1. tetragonal VMo₃ (space group P4/mmm): HSE06 hybrid DFT lowest optical phonon at the zone centre (negative if imaginary) 184.1 cm⁻¹
2. rhombohedral Yb₆NbO₁₂ (space group R3̄), at the lattice parameters of Y₆NbO₁₂: DFT (PBEsol) lowest optical phonon at the zone centre (negative if imaginary) 83.81 cm⁻¹
3. rhombohedral CoIr₃Sb₄Te₄ (space group R3), +2.4% biaxial strain in (0001), no Poisson relaxation: PET-OMat-S (machine-learned potential) lowest optical phonon at the zone centre (negative if imaginary) 82.82 cm⁻¹
4. CaAgSeBr (space group R-3m): r²SCAN+D3(BJ) lowest optical phonon at the zone centre (negative if imaginary) 38.07 cm⁻¹
5. tetragonal SrRh₂B₂N (space group I4/mmm): DFT (PBEsol) lowest optical phonon at the zone centre (negative if imaginary) 127.4 cm⁻¹, resistivity from phonons at 300 K (in the basal plane) 10.28 μΩ cm, resistivity from phonons at 300 K (along c) 52.17 μΩ cm, electron-phonon coupling constant λ 0.326, electrons' mean free path at 300 K 12.73 nm
6. rhombohedral Ti₂WC₂ (space group R3m): DFT (PBEsol) lowest optical phonon at the zone centre (negative if imaginary) 133.8 cm⁻¹
7. wurtzite MgSe, +2.25% [11̄00] uniaxial strain, lateral dimensions fixed: r2SCAN meta-GGA lowest optical phonon at the zone centre (negative if imaginary) 62.05 cm⁻¹
8. α-Ti: HSE06 hybrid DFT lowest optical phonon at the zone centre (negative if imaginary) 59.94 cm⁻¹
9. cubic Ca₂ZnGa (space group Fm3̄m): HSE06 hybrid DFT lowest optical phonon at the zone centre (negative if imaginary) 71.46 cm⁻¹
10. cubic MgZrIrCo (space group F4̄3m), +3% biaxial strain in (110), no Poisson relaxation: r2SCAN meta-GGA lowest optical phonon at the zone centre (negative if imaginary) 152.1 cm⁻¹
11. monoclinic AsTe₂ (space group C2/m): DFT (PBEsol) lowest optical phonon at the zone centre (negative if imaginary) 43.37 cm⁻¹
12. hexagonal YScCO (space group P6₃mc), at the lattice parameters of YAlCO: DFT (PBEsol) lowest optical phonon at the zone centre (negative if imaginary) 75.36 cm⁻¹, mean electronic relative permittivity 8.880, long-wavelength refractive index (mean over directions) 2.980
13. tetragonal ScSbO₄ (space group I4₁/a): HISS lowest optical phonon at the zone centre (negative if imaginary) -66.78 cm⁻¹
14. rhombohedral MoRu₃Si₄ (space group R3): DFT (PBEsol) lowest optical phonon at the zone centre (negative if imaginary) 156.2 cm⁻¹
15. tetragonal Mn₂P (space group I4/mcm), under +1.2% shear between [001] and [110]: DFT (PBEsol) lowest optical phonon at the zone centre (negative if imaginary) 194.2 cm⁻¹
16. Sc2AlIn (space group Fm-3m), on the lattice of Sc2ZnIn: AM05 lowest optical phonon at the zone centre (negative if imaginary) 179.3 cm⁻¹